First-principles data

Compound & System & Functional & Remark & Result \\
\hline
amorphous SiO$_{2}$ with 4.1×10¹⁴ OH/cm² & reaction O-[C4H12NSi]* + MoO2Br2 → O-MoOBr2(O[C4H12NSi])* at a full inhibitor layer of bis(dimethylamino)dimethylsilane (bound by SiMe2(NMe2)2 + H* → SiC4H12N* + C2H7N; 2.1 per nm²), less one molecule per cell,, slab cell with a surface area of 1.45 nm² & r2SCAN+rVV10 & not checked against measurements; an unconfirmed saddle; one patch of a glass that a learned potential made; the reference layer relaxed to a lower form; the slab has a lower form & apparent activation energy relative to the separated reactants 0.87 eV; E$_{a}$ from the adsorbed state 1.65 eV \\
bare W(110) & reaction HfCp(NMe2)3 → C11H22HfN3* + H* (by C-H scission; HfCp(NMe2)3 = (cyclopentadienyl)tris(dimethylamido)hafnium) at a full inhibitor layer of trimethoxy(phenyl)silane (bound by SiPh(OMe)3 → SiC9H13O3* + ½ H2; 1.3 per nm²), less one molecule per cell,, 1.48 nm² cell & r2SCAN+rVV10 & not checked against measurements; an unconfirmed saddle & apparent activation energy relative to the separated reactants -1.44 eV; E$_{a}$ from the adsorbed state 0.36 eV; change in transition-state energy due to the inhibitor (inhibited − uninhibited, most favorable site on each) 1.77 eV \\
amorphous HfO$_{2}$ with 6.7×10¹⁴ OH/cm² & reaction O-H* + HfCp2Me2 → O-Hf(C5H5)2Me* + CH4 (HfCp2Me2 = bis(cyclopentadienyl)dimethylhafnium) at a full inhibitor layer of aniline (bound by aniline + OH* → C6H6N* + H2O; 4.2 per nm²), less one molecule per cell,, slab cell with a surface area of 1.19 nm² & HSE06-D3(BJ)//r2SCAN+rVV10 & not checked against measurements; one patch of a glass that a learned potential made & apparent activation energy relative to the separated reactants 1.33 eV; E$_{a}$ from the adsorbed state 2.19 eV; change in transition-state energy due to the inhibitor (inhibited − uninhibited, most favorable site on each) 1.81 eV \\
amorphous Si3N4 with 4.3 NH2 and 4.3 NH per nm² & reaction Mo(CO)6 → Mo(CO)5* + CO at a full inhibitor layer of benzotriazole (bound by benzotriazole + NH2* → C6H4N3* + NH3; 3.4 per nm²), 1.16 nm² cell & HSE06-D3(BJ)//r2SCAN+rVV10 & not checked against measurements; a higher saddle may lie on the way; from a constrained structure, not a true saddle; its edge-sharing tetrahedra may be unusually reactive; one patch of a glass that a learned potential made; the constraint may raise the top; the slab has a lower form & apparent activation energy relative to the separated reactants 2.86 eV; E$_{a}$ from the adsorbed state 3.55 eV; change in transition-state energy due to the inhibitor (inhibited − uninhibited, most favorable site on each) 2.37 eV \\